DFT results

* HfSi2O6 (C2/c), temperature: 300: Boltzmann equation in PET-MAD, on a structure that the potential relaxed and DFT didn't mean lattice thermal conductivity κ_L at 300 K (BTE, machine learning potential) 9.02 W/m·K, largest eigenvalue of the κ_l tensor at 300 K (MLIP + BTE) 12.44 W/m·K, phonon thermal conductivity κ_ph in the direction where it is lowest, from the Boltzmann equation with an ML potential at 300 K 6.81 W/m·K, highest-to-lowest directional ratio of lattice thermal conductivity κ_l at 300 K obtained by solving the BTE with a machine learning potential (MLP) 1.83, average isotopically pure lattice thermal conductivity at 300 K (BTE, machine-learning potential) 9.05 W/m·K, MLIP-predicted mean relative line width of the phonon modes at 300 K from the Peierls-Boltzmann equation 1.30 %
* GeMoO4 (C2/m), (11-1) surface: r²SCAN surface energy σ 0.9 J/m^2